Calculated properties

## bare W(110) surface, one impact of a neutral 5 eV Cl atom, incident perpendicular to a 0 K slab, targeted 0.1 Å from the uppermost W atom, undeflected path passing 0.10 Å from a top W atom and 1.48 Å from one 2.1 Å below the top
r²SCAN molecular dynamics results
remark: not checked against measurements; one trajectory, not a mean
N_broken (slab bonds, final): 0.00

## bare Pt(111), one impact of a neutral 6.8 eV Xe atom, incident at 45° from the normal, on a line that passes 1.61 Å from Pt at the top and 1.20 Å from Pt at the top, slab at 0 K
r²SCAN molecular dynamics results
remark: not checked against measurements; one trajectory, not a mean
N_broken (slab bonds, final): 0.00

## initially clean Si(100)-p(2×2) buckled-dimer surface with F at a coverage of 13.5 × 10¹⁴ cm⁻², one impact of a neutral 25 eV Ar atom, incident along the normal, on a line that passes 1.99 Å from F 0.9 Å above the top and 1.23 Å from F 0.2 Å below the top, slab at 0 K
r²SCAN molecular dynamics results
remark: not checked against measurements; one trajectory, not a mean
number of the slab's bonds left broken (between the atoms that remain, after relaxing): 4
number of new bonds in the slab (between the atoms that remain, after relaxing): 3